Formula  Space group  System  Functional  Electron affinity χ [eV]
Ba2Cu2Cd2S5  C2/m, #12  (10-1)-oriented surface, terminated by Cd over S, from the bulk band edges  DFT-HSE06  3.0